DFT results

formula & case & method & remark & electronic reaction energy [eV] & reaction free energy with each gas at 1 bar (200 °C) [eV] & reaction free energy with each gas at 1 bar (300 °C) [eV] & reaction free energy with each gas at 1 bar (400 °C) [eV] \\
\hline
reaction Co(Me-amd)2(g) + Si2H6(g) → CoSi2(s) + 2 CH3NC(CH3)NCH2(g) + 4 H2(g) & Me-amd: N,N'-dimethylacetamidinate & RPBE//rev-vdW-DF2 & this method missed its lab check, putting depositions too far uphill & -0.05 & -2.59 & -3.02 & -3.47 \\
reaction Ru(EtCp)2(g) + 37 O3(g) → Ru(s) + 14 CO2(g) + 37 O2(g) + 9 H2O(g) & - & r2SCAN+rVV10//rev-vdW-DF2 & this method missed its lab check, putting depositions too far uphill & -141.99 & -156.67 & -159.86 & -162.97 \\
reaction 2 Al3Ti(s) + AlH(CH3)2(g) → 2 TiC(s) + 7 Al(s) + 7/2 H2(g) & - & RPBE//rev-vdW-DF2 & this method missed its lab check, putting depositions too far uphill & 0.67 & -0.97 & -1.21 & -1.44 \\
reaction Co(CH2CHCH2)(CO)3(g) + SiH3Cl(g) → CoSi(s) + 1/2 C2H4(g) + C2H2(g) + 3 CO(g) + 3/2 H2(g) + HCl(g) & - & RPBE//rev-vdW-DF2 & this method missed its lab check, putting depositions too far uphill & 3.86 & 0.24 & -0.43 & -1.10 \\
reaction MoOCl4(g) + 2 NH3(g) → Mo(s) + N2(g) + 4 HCl(g) + H2O(g) & - & r2SCAN+rVV10//rev-vdW-DF2 & this method missed its lab check, putting depositions too far uphill & 2.68 & 0.33 & -0.07 & -0.47 \\
the reaction IrCl(CO)3(g) + 1/2 Zn(C2H5)2(g) → Ir(s) + 1/2 ZnCl2(g) + 1/2 C2H4(g) + 1/2 C2H6(g) + 3 CO(g) & - & rev-vdW-DF2 & this method missed its lab check, putting depositions too far uphill & 1.20 & -0.88 & -1.27 & -1.66 \\
reaction Co(acac)3(g) + Al(CH3)3(g) → CoAl(s) + 4 CH3CCH(g) + 6 CO(g) + 7 H2(g) & acac: acetylacetonate & rev-vdW-DF2 & this method missed its lab check, putting depositions too far uphill & 16.66 & 4.22 & 2.06 & -0.10 \\
reaction TiCpCl3(g) + 12 Al(CH3)2Cl(g) + 5 H2(g) → Al3Ti(s) + 6 Al(CH3)Cl2(g) + 3 AlCl(g) + 23 CH3(g) & - & r2SCAN+rVV10//rev-vdW-DF2 & this method missed its lab check, putting depositions too far uphill & 40.94 & 29.98 & 27.99 & 26.03 \\
reaction 1/2 Ir(s) + N2O(g) → 1/2 IrO2(s) + N2(g) & - & r2SCAN+rVV10//rev-vdW-DF2 & not checked against measurements & -1.90 & -1.83 & -1.81 & -1.79 \\
the reaction Rh(CH2CHCH2)(CO)2(g) + 3/2 N2H4(g) → Rh(s) + 3 HCN(g) + 2 CO(g) + 4 H2(g) & - & r2SCAN+rVV10//rev-vdW-DF2 & this method missed its lab check, putting depositions too far uphill & 5.21 & -0.08 & -0.95 & -1.82 \\
reaction Ti(N(CH3)2)4(g) + 4 SiHCl3(g) → TiSi2(s) + 2 SiCl4(g) + 4 CH3NCH2(g) + 2 H2(g) + 4 HCl(g) & - & rev-vdW-DF2 & this method missed its lab check, putting depositions too far uphill & 7.90 & 2.78 & 1.86 & 0.95 \\
the reaction Cu(hfac)2(g) + 2 [Al(N(CH3)2)3]2(g) + 4 H2(g) → CuAl2(s) + 2 Al(N(CH3)2)2(hfac)(g) + 8 HN(CH3)2(g) & hfac: hexafluoroacetylacetonate & rev-vdW-DF2 & this method missed its lab check, putting depositions too far uphill & 0.41 & -2.42 & -3.12 & -3.80 \\
the reaction Pt(PF3)4(g) + SiH3N(CH3)2(g) → PtSi(s) + HN(CH3)2(g) + 4 PF3(g) + H2(g) & - & optB88-vdW//rev-vdW-DF2 & this method missed its lab check, putting depositions too far uphill & 0.56 & -2.46 & -3.04 & -3.61 \\
the reaction 8 Al(CH3CH(CH2)CH3)3(g) + TaI5(g) → Al3Ta(s) + 5 Al(CH3CH(CH2)CH3)2I(g) + 14 CH3C(CH2)CH3(g) + 7 H2(g) & - & rev-vdW-DF2 & this method missed its lab check, putting depositions too far uphill & 6.31 & -7.86 & -10.39 & -12.94 \\
reaction Ni(CH2CHCH2)Cp(g) + 2 SiH4(g) → NiSi2(s) + 4 C2H2(g) + 5 H2(g) & - & rev-vdW-DF2 & this method missed its lab check, putting depositions too far uphill & 6.77 & 2.24 & 1.42 & 0.59 \\
reaction 3 IrF6(g) + 11/2 SiH2Cl2(g) → Ir3Si(s) + 9/2 SiF4(g) + 11 HCl(g) & - & RPBE//rev-vdW-DF2 & this method missed its lab check, putting depositions too far uphill & -32.36 & -36.44 & -37.26 & -38.08 \\
reaction Ta((CH3)3CN)(N(CH3)2)3(g) + 2/3 Si3H8(g) → TaSi2(s) + CH3C(CH2)CH3(g) + 2 CH3NCH2(g) + 2 HCN(g) + 37/6 H2(g) & - & RPBE//rev-vdW-DF2 & this method missed its lab check, putting depositions too far uphill & 5.31 & -1.92 & -3.18 & -4.45 \\
reaction 2 Al(C2H5)3(g) + 1/2 [NiCl2]2(g) → Ni(s) + 2 Al(C2H5)2Cl(g) + C2H4(g) + C2H6(g) & - & rev-vdW-DF2 & this method missed its lab check, putting depositions too far uphill & -3.17 & -4.01 & -4.18 & -4.34 \\
the reaction MoI4(g) + 3 SiH4(g) → MoSi2(s) + SiI4(g) + 6 H2(g) & - & optB88-vdW//rev-vdW-DF2 & this method missed its lab check, putting depositions too far uphill & -2.84 & -4.21 & -4.46 & -4.72 \\
reaction 2 Ni(CH2CHCH2)Cp(g) + SiHCl3(g) + 3 H2(g) → Ni2Si(s) + 2 CpH(g) + 2 CH3CHCH2(g) + 3 HCl(g) & - & r2SCAN+rVV10//rev-vdW-DF2 & this method missed its lab check, putting depositions too far uphill & -1.21 & -1.96 & -2.19 & -2.39 \\
reaction 3/2 [RhCl3]2(g) + 17/2 SiH3N(CH3)2(g) → Rh3Si4(s) + 17/2 HN(CH3)2(g) + 9/2 SiCl2(g) + 17/2 H2(g) & - & rev-vdW-DF2 & this method missed its lab check, putting depositions too far uphill & -9.34 & -15.90 & -17.25 & -18.60 \\